hexagonal TaMo3C2N2 [P-6m2]
functional: PET-OMAD-S (machine-learned potential)
remark: without LO-TO splitting
highest-frequency Γ mode without LO–TO splitting: 702 cm-1

orthorhombic Ir2Ni5Ga [Fmmm]
functional: SevenNet-l3i5 (machine-learned potential)
remark: without LO-TO splitting
highest-frequency Γ mode without LO–TO splitting: 251 cm-1

triclinic BaAgF5 [P-1]
functional: DFT-PBEsol
remark: without LO-TO splitting
highest-frequency Γ mode without LO–TO splitting: 592 cm-1

rhombohedral ZrTeHI [R3m]
functional: DFT (LDA)
remark: without LO-TO splitting
highest-frequency Γ mode without LO–TO splitting: 994 cm-1